According to r²SCAN, ilmenite cadmium metastannate has a r2SCAN-BTE phonon thermal conductivity at 300 K, maximised over all directions of 9.29 W/(m K).

At the Boltzmann equation in the hybrid HSE06 level, SrLiSb in Pnma shows a κ_C/(κ_P + κ_C) at 300 K (phonon BTE, HSE06) of 4.00 %, a lattice thermal conductivity anisotropy ratio κ_max/κ_min at 300 K (BTE, HSE06) of 1.66, a HSE06 Boltzmann-transport lattice thermal conductivity κ_l along the poorest-conducting direction at 300 K of 2.38 W/(m K), an average phonon linewidth-to-frequency ratio at 300 K from the Boltzmann transport equation with HSE06 of 2.00 % and a HSE06 lattice thermal conductivity κ_lat at 300 K, averaged over x, y and z of 3.13 W/(m K).

At the r²SCAN level, ZnNd₂Si₃ in P6/mmm shows a width of the energy window where the principal components of Re ε differ in sign of 0.00 eV, a C* of 11, a color coordinate L* of 79, an a* of -2, a yellowness (b*) of 11 and a lowest principal plasma energy of 2.67 eV.

At the r2SCAN, with independent particles level, Co9Ge4B2 in I-42m shows an imaginary part of the film's refractive index at 248 nm of 2.06 and a refractive index n of the film at 248 nm of 2.72.

According to r²SCAN, InSc₃Na₄Si₈O₂₄ in P2 has an aa component of the lattice thermal conductivity tensor at 300 K (BTE with r2SCAN force constants) of 5.76 W/(m K), a lattice thermal conductivity along the b axis at 300 K (BTE, r2SCAN) of 3.24 W/(m K), a phonon thermal conductivity along the c axis at 300 K from r2SCAN Boltzmann transport calculations of 3.14 W/(m K), a MFP below which phonons contribute 50% of κ_lat at 300 K (r²SCAN, BTE) of 20.9 nm, an isotopically pure average lattice thermal conductivity at 300 K (r2SCAN, BTE) of 4.00 W/(m K) and a r2SCAN BTE 4ph share of heat-carrying phonon scattering at T = 300 K of 11.3 %.

At the HSEsol level, SmNaS₂ in R3̄m shows an electronic contribution to the dielectric constant of 4.86, a lowest optical phonon frequency ω_opt(Γ) of 118 cm-1 and a highest Γ-point phonon frequency including LO–TO splitting of 314 cm-1.

At the r²SCAN level, AlMg₂AgTe₄ in I4̄2m (temperature: 300, carriers: holes, doping: 19) shows a p-type power factor anisotropy at 300 K (AMSET, best-axis peak over worst-axis value at the same doping) of 1.3, a maximum p-type thermoelectric figure of merit at 300 K (assumed κ_L) of 0.27, a hole deformation potential of 0.7 eV and an ε_∞ (AMSET input) of 6.1.

According to r²SCAN, MnP-type platinum monogermanide in Pnma (wavelength: 1064, thickness: 10) has a yellowness (b*) of -5, a C* of 5, a solar absorptivity of a planar surface of 46 %, a T_vis (daylight, 10 nm thick film) of 22 %, a width of the energy window where the principal components of Re ε differ in sign of 0.00 eV and a reflectance difference between polarizations at 1064 nm of 18 points.

According to r2SCAN+U+rVV10, CrO₅P in P4/n has a G-modulus of 47 GPa and an elastic modulus of 110 GPa.

At the r2SCAN+U level, the (102) surface of chalcopyrite BeGeN₂ shows a γ_surf of 2.4 J m⁻².

According to strained cells' stresses (r2SCAN+rVV10), In₂BaTe₄ in Cccm has a P-wave modulus M as provided to AMSET of 43 GPa.

According to r²SCAN, In₂AsS in P4/mmm has a net spin moment of 0.0 μB/atom.

At the HSE level, ZnGaAsS in R3m shows a largest eigenvalue of the κ_l tensor at 300 K (HSE06 + BTE) of 20.16 W/(m K).

At the Boltzmann equation in r2SCAN+rVV10, with Hg's mass set to 112.4 level, Mg2HgSe3 in Cc (temperature: 300, mass of: Hg, mass: 112.4) shows a directionally averaged κ_L at 300 K from the r2SCAN phonon BTE with one element's mass altered of 1.62 W/(m K), a phonon thermal conductivity κ_ph in the highest-κ direction at 300 K, from the Boltzmann equation with r2SCAN and a modified mass for one element of 1.82 W/(m K), a lowest directional κ_L at 300 K (r2SCAN, phonon BTE, mass of one element altered) of 1.47 W/(m K), a κ_lat anisotropy ratio (max/min) at 300 K from the r2SCAN phonon BTE with mass substitution on a single element of 1.24, a mean phonon thermal conductivity of the isotopically pure crystal at 300 K from the Boltzmann transport equation in r2SCAN, with the mass of one element altered of 1.64 W/(m K) and an average frequency-normalised phonon broadening at 300 K from Boltzmann transport in r2SCAN with a modified mass for one element of 2.50 %.

At the r2SCAN+rVV10 level, AlBa₃Sb₃ in Cmce shows an aa component of the lattice thermal conductivity tensor at 300 K (BTE with r2SCAN force constants) of 1.04 W/(m K), a lattice thermal conductivity along the b axis at 300 K (BTE, r2SCAN) of 1.25 W/(m K), a phonon thermal conductivity along the c axis at 300 K from r2SCAN Boltzmann transport calculations of 1.24 W/(m K), a MFP below which phonons contribute 50% of κ_lat at 300 K (r²SCAN, BTE) of 24.1 nm, an isotopically pure average lattice thermal conductivity at 300 K (r2SCAN, BTE) of 1.18 W/(m K) and a r2SCAN BTE 4ph share of heat-carrying phonon scattering at T = 300 K of 6.7 %.

At the r2SCAN with the gap of HSE06, with independent particles level, Ti₂MnS₆ in C2/m shows an imaginary part of the film's refractive index at 365 nm of 1.27 and a refractive index n of the film at 365 nm of 2.69.